Relaxed structures from a DFT study of these cases, among others:
- an antiparallel bilayer of CdI2-type ZnBr2 on SnS2 in AbC AcB stacking; sites lettered from the bottom, anions in capitals, strained to a common lattice
- an antiparallel bilayer of CdI2-type ZnBr2 on SnS2 in AbC BaC stacking; sites lettered from the bottom, anions in capitals, strained to a common lattice
- an antiparallel bilayer of CdI2-type ZnBr2 on SnS2 midway between AbC AcB and AbC BaC stacking; sites lettered from the bottom, anions in capitals, strained to a common lattice
- an antiparallel bilayer of CdI2-type ZnBr2 on SnS2 in AbC CbA stacking; sites lettered from the bottom, anions in capitals, strained to a common lattice
- an antiparallel bilayer of CdI2-type ZnBr2 on SnS2 sliding from AbC AcB to AbC BaC stacking; sites lettered from the bottom, anions in capitals, strained to a common lattice
- an antiparallel bilayer of CdI2-type ZnBr2 on SnS2 with its upper layer shifted 1/6 of the cell's long diagonal from AbC CbA stacking; sites lettered from the bottom, anions in capitals, strained to a common lattice
- an antiparallel bilayer of CdI2-type ZnBr2 on SnS2 with its upper layer shifted 5/12 of the cell's long diagonal from AbC CbA stacking; sites lettered from the bottom, anions in capitals, strained to a common lattice
- an antiparallel bilayer of CdI2-type ZnBr2 on SnS2 with its upper layer shifted 7/12 of the cell's long diagonal from AbC CbA stacking; sites lettered from the bottom, anions in capitals, strained to a common lattice

They can include metastable forms, forms that only their symmetry keeps from distorting, and reference structures, such as a clean host or a free molecule. Many lattices were held, and may come from another functional.

A free-standing sheet (2 Br, 2 S, 1 Sn and 1 Zn atoms), relaxed in r2SCAN+rVV10:
6
Lattice="3.1876 -1.8404 0 3.1876 1.8404 0 0 0 24" pbc="T T F"
S 0 0 7.133
Sn 2.125 0 8.592
S 4.25 0 10.051
Br 4.25 0 13.875
Zn 2.125 0 15.371
Br 0 0 16.867

A free-standing sheet (2 Br, 2 S, 1 Sn and 1 Zn atoms), relaxed in r2SCAN+rVV10 with the layers' lateral shift held:
6
Lattice="3.1876 -1.8404 0 3.1876 1.8404 0 0 0 24" pbc="T T F"
S 0.005 0 7.266
Sn 2.128 0 8.725
S 4.243 0 10.184
Br 5.328 0 13.742
Zn 3.184 0 15.238
Br 1.052 0 16.733

A free-standing sheet (2 Br, 2 S, 1 Sn and 1 Zn atoms), relaxed in r2SCAN+rVV10:
6
Lattice="3.1876 -1.8404 0 3.1876 1.8404 0 0 0 24" pbc="T T F"
S 0 0 7.446
Sn 2.125 0 8.905
S 4.25 0 10.364
Br 0 0 13.563
Zn 4.25 0 15.058
Br 2.125 0 16.553

A free-standing sheet (2 Br, 2 S, 1 Sn and 1 Zn atoms), relaxed in r2SCAN+rVV10 with the layers' lateral shift held:
6
Lattice="3.1876 -1.8404 0 3.1876 1.8404 0 0 0 24" pbc="T T F"
S 6.372 0 7.414
Sn 2.123 0 8.873
S 4.255 0 10.332
Br 0.528 0 13.595
Zn 4.782 0 15.09
Br 2.659 0 16.585

A free-standing sheet (2 Br, 2 S, 1 Sn and 1 Zn atoms), relaxed in r2SCAN+rVV10 with the layers' lateral shift held:
6
Lattice="3.1876 -1.8404 0 3.1876 1.8404 0 0 0 24" pbc="T T F"
S 6.374 0 7.391
Sn 2.124 0 8.849
S 4.253 0 10.308
Br 1.066 0 13.618
Zn 5.312 0 15.113
Br 3.185 0 16.609

A free-standing sheet (2 Br, 2 S, 1 Sn and 1 Zn atoms), relaxed in r2SCAN+rVV10 with the layers' lateral shift held:
6
Lattice="3.1876 -1.8404 0 3.1876 1.8404 0 0 0 24" pbc="T T F"
S 0.001 0 7.412
Sn 2.125 0 8.87
S 4.249 0 10.329
Br 1.602 0 13.597
Zn 5.842 0 15.093
Br 3.713 0 16.588

A free-standing sheet (2 Br, 2 S, 1 Sn and 1 Zn atoms), relaxed in r2SCAN+rVV10:
6
Lattice="3.1876 -1.8404 0 3.1876 1.8404 0 0 0 24" pbc="T T F"
S 0 0 7.444
Sn 2.125 0 8.902
S 4.25 0 10.361
Br 2.125 0 13.565
Zn 0 0 15.06
Br 4.25 0 16.555

A free-standing sheet (2 Br, 2 S, 1 Sn and 1 Zn atoms), relaxed in r2SCAN+rVV10 with the layers' lateral shift held:
6
Lattice="3.1876 -1.8404 0 3.1876 1.8404 0 0 0 24" pbc="T T F"
S 6.372 0 7.266
Sn 2.123 0 8.725
S 4.256 0 10.184
Br 3.17 0 13.742
Zn 1.067 0 15.238
Br 5.326 0 16.734

A free-standing sheet (2 Br, 2 S, 1 Sn and 1 Zn atoms), relaxed in rev-vdW-DF2:
6
Lattice="3.2061 -1.851 0 3.2061 1.851 0 0 0 24" pbc="T T F"
S 0 0 7.135
Sn 2.137 0 8.613
S 4.275 0 10.092
Br 4.275 0 13.846
Zn 2.137 0 15.356
Br 0 0 16.865

A free-standing sheet (2 Br, 2 S, 1 Sn and 1 Zn atoms), relaxed in rev-vdW-DF2 with the layers' lateral shift held:
6
Lattice="3.2061 -1.851 0 3.2061 1.851 0 0 0 24" pbc="T T F"
S 0.005 0 7.267
Sn 2.141 0 8.745
S 4.266 0 10.224
Br 5.363 0 13.715
Zn 3.2 0 15.224
Br 1.055 0 16.733

A free-standing sheet (2 Br, 2 S, 1 Sn and 1 Zn atoms), relaxed in rev-vdW-DF2:
6
Lattice="3.2061 -1.851 0 3.2061 1.851 0 0 0 24" pbc="T T F"
S 0 0 7.451
Sn 2.137 0 8.929
S 4.275 0 10.408
Br 0 0 13.531
Zn 4.275 0 15.04
Br 2.137 0 16.548

A free-standing sheet (2 Br, 2 S, 1 Sn and 1 Zn atoms), relaxed in rev-vdW-DF2 with the layers' lateral shift held:
6
Lattice="3.2061 -1.851 0 3.2061 1.851 0 0 0 24" pbc="T T F"
S 6.408 0 7.418
Sn 2.135 0 8.896
S 4.281 0 10.375
Br 0.531 0 13.564
Zn 4.81 0 15.073
Br 2.674 0 16.581

A free-standing sheet (2 Br, 2 S, 1 Sn and 1 Zn atoms), relaxed in rev-vdW-DF2 with the layers' lateral shift held:
6
Lattice="3.2061 -1.851 0 3.2061 1.851 0 0 0 24" pbc="T T F"
S 6.41 0 7.39
Sn 2.136 0 8.867
S 4.278 0 10.347
Br 1.074 0 13.593
Zn 5.342 0 15.101
Br 3.203 0 16.61

A free-standing sheet (2 Br, 2 S, 1 Sn and 1 Zn atoms), relaxed in rev-vdW-DF2 with the layers' lateral shift held:
6
Lattice="3.2061 -1.851 0 3.2061 1.851 0 0 0 24" pbc="T T F"
S 0 0 7.414
Sn 2.138 0 8.892
S 4.274 0 10.371
Br 1.617 0 13.568
Zn 5.873 0 15.077
Br 3.731 0 16.586

A free-standing sheet (2 Br, 2 S, 1 Sn and 1 Zn atoms), relaxed in rev-vdW-DF2:
6
Lattice="3.2061 -1.851 0 3.2061 1.851 0 0 0 24" pbc="T T F"
S 0 0 7.444
Sn 2.137 0 8.921
S 4.275 0 10.4
Br 2.137 0 13.539
Zn 0 0 15.047
Br 4.275 0 16.556

A free-standing sheet (2 Br, 2 S, 1 Sn and 1 Zn atoms), relaxed in rev-vdW-DF2 with the layers' lateral shift held:
6
Lattice="3.2061 -1.851 0 3.2061 1.851 0 0 0 24" pbc="T T F"
S 6.408 0 7.268
Sn 2.134 0 8.745
S 4.282 0 10.224
Br 3.182 0 13.714
Zn 1.076 0 15.224
Br 5.36 0 16.733

A free-standing sheet (2 Br, 2 S, 1 Sn and 1 Zn atoms), relaxed in optB86b-vdW:
6
Lattice="3.1993 -1.8471 0 3.1993 1.8471 0 0 0 24" pbc="T T F"
S 0 0 7.138
Sn 2.133 0 8.617
S 4.266 0 10.097
Br 4.266 0 13.842
Zn 2.133 0 15.353
Br 0 0 16.862

A free-standing sheet (2 Br, 2 S, 1 Sn and 1 Zn atoms), relaxed in optB86b-vdW with the layers' lateral shift held:
6
Lattice="3.1993 -1.8471 0 3.1993 1.8471 0 0 0 24" pbc="T T F"
S 0.006 0 7.268
Sn 2.136 0 8.747
S 4.256 0 10.227
Br 5.352 0 13.713
Zn 3.193 0 15.223
Br 1.053 0 16.732

A free-standing sheet (2 Br, 2 S, 1 Sn and 1 Zn atoms), relaxed in optB86b-vdW:
6
Lattice="3.1993 -1.8471 0 3.1993 1.8471 0 0 0 24" pbc="T T F"
S 0 0 7.448
Sn 2.133 0 8.927
S 4.266 0 10.407
Br 0 0 13.534
Zn 4.266 0 15.042
Br 2.133 0 16.551

A free-standing sheet (2 Br, 2 S, 1 Sn and 1 Zn atoms), relaxed in optB86b-vdW with the layers' lateral shift held:
6
Lattice="3.1993 -1.8471 0 3.1993 1.8471 0 0 0 24" pbc="T T F"
S 6.395 0 7.416
Sn 2.131 0 8.895
S 4.271 0 10.375
Br 0.529 0 13.566
Zn 4.8 0 15.075
Br 2.669 0 16.583

A free-standing sheet (2 Br, 2 S, 1 Sn and 1 Zn atoms), relaxed in optB86b-vdW with the layers' lateral shift held:
6
Lattice="3.1993 -1.8471 0 3.1993 1.8471 0 0 0 24" pbc="T T F"
S 6.396 0 7.389
Sn 2.132 0 8.868
S 4.269 0 10.348
Br 1.07 0 13.593
Zn 5.331 0 15.102
Br 3.197 0 16.611

A free-standing sheet (2 Br, 2 S, 1 Sn and 1 Zn atoms), relaxed in optB86b-vdW with the layers' lateral shift held:
6
Lattice="3.1993 -1.8471 0 3.1993 1.8471 0 0 0 24" pbc="T T F"
S 0 0 7.412
Sn 2.133 0 8.891
S 4.265 0 10.371
Br 1.613 0 13.57
Zn 5.861 0 15.079
Br 3.724 0 16.588

A free-standing sheet (2 Br, 2 S, 1 Sn and 1 Zn atoms), relaxed in optB86b-vdW:
6
Lattice="3.1993 -1.8471 0 3.1993 1.8471 0 0 0 24" pbc="T T F"
S 0 0 7.442
Sn 2.133 0 8.92
S 4.266 0 10.4
Br 2.133 0 13.541
Zn 0 0 15.049
Br 4.266 0 16.558

A free-standing sheet (2 Br, 2 S, 1 Sn and 1 Zn atoms), relaxed in optB86b-vdW with the layers' lateral shift held:
6
Lattice="3.1993 -1.8471 0 3.1993 1.8471 0 0 0 24" pbc="T T F"
S 6.394 0 7.268
Sn 2.13 0 8.747
S 4.273 0 10.227
Br 3.176 0 13.713
Zn 1.073 0 15.223
Br 5.349 0 16.732

A free-standing sheet (2 Br, 2 S, 1 Sn and 1 Zn atoms), relaxed in LDA:
6
Lattice="3.1461 -1.8164 0 3.1461 1.8164 0 0 0 24" pbc="T T F"
S 0 0 7.205
Sn 2.097 0 8.671
S 4.195 0 10.138
Br 4.195 0 13.851
Zn 2.097 0 15.324
Br 0 0 16.795

A free-standing sheet (2 Br, 2 S, 1 Sn and 1 Zn atoms), relaxed in LDA with the layers' lateral shift held:
6
Lattice="3.1461 -1.8164 0 3.1461 1.8164 0 0 0 24" pbc="T T F"
S 0.004 0 7.343
Sn 2.1 0 8.809
S 4.188 0 10.277
Br 5.255 0 13.712
Zn 3.142 0 15.186
Br 1.041 0 16.656

A free-standing sheet (2 Br, 2 S, 1 Sn and 1 Zn atoms), relaxed in LDA:
6
Lattice="3.1461 -1.8164 0 3.1461 1.8164 0 0 0 24" pbc="T T F"
S 0 0 7.56
Sn 2.097 0 9.026
S 4.195 0 10.495
Br 0 0 13.495
Zn 4.195 0 14.968
Br 2.097 0 16.439

A free-standing sheet (2 Br, 2 S, 1 Sn and 1 Zn atoms), relaxed in LDA with the layers' lateral shift held:
6
Lattice="3.1461 -1.8164 0 3.1461 1.8164 0 0 0 24" pbc="T T F"
S 6.288 0 7.524
Sn 2.096 0 8.99
S 4.201 0 10.458
Br 0.522 0 13.531
Zn 4.72 0 15.004
Br 2.623 0 16.475

A free-standing sheet (2 Br, 2 S, 1 Sn and 1 Zn atoms), relaxed in LDA with the layers' lateral shift held:
6
Lattice="3.1461 -1.8164 0 3.1461 1.8164 0 0 0 24" pbc="T T F"
S 6.29 0 7.49
Sn 2.096 0 8.955
S 4.198 0 10.424
Br 1.053 0 13.566
Zn 5.242 0 15.039
Br 3.143 0 16.51

A free-standing sheet (2 Br, 2 S, 1 Sn and 1 Zn atoms), relaxed in LDA with the layers' lateral shift held:
6
Lattice="3.1461 -1.8164 0 3.1461 1.8164 0 0 0 24" pbc="T T F"
S 0 0 7.521
Sn 2.098 0 8.986
S 4.194 0 10.454
Br 1.584 0 13.536
Zn 5.764 0 15.008
Br 3.663 0 16.479

A free-standing sheet (2 Br, 2 S, 1 Sn and 1 Zn atoms), relaxed in LDA:
6
Lattice="3.1461 -1.8164 0 3.1461 1.8164 0 0 0 24" pbc="T T F"
S 0 0 7.552
Sn 2.097 0 9.017
S 4.195 0 10.486
Br 2.097 0 13.504
Zn 0 0 14.977
Br 4.195 0 16.448

A free-standing sheet (2 Br, 2 S, 1 Sn and 1 Zn atoms), relaxed in LDA with the layers' lateral shift held:
6
Lattice="3.1461 -1.8164 0 3.1461 1.8164 0 0 0 24" pbc="T T F"
S 6.289 0 7.343
Sn 2.095 0 8.809
S 4.2 0 10.276
Br 3.132 0 13.712
Zn 1.053 0 15.186
Br 5.253 0 16.657

A free-standing sheet (2 Br, 2 S, 1 Sn and 1 Zn atoms), relaxed in r2SCAN+rVV10 with the layers' lateral shift held:
6
Lattice="3.1876 -1.8404 0 3.1876 1.8404 0 0 0 24" pbc="T T F"
S 3.187 1.836 7.335
Sn 2.125 -0.002 8.794
S 4.252 0.007 10.253
Br 1.066 0.447 13.674
Zn 5.312 0.464 15.169
Br 3.185 0.469 16.665
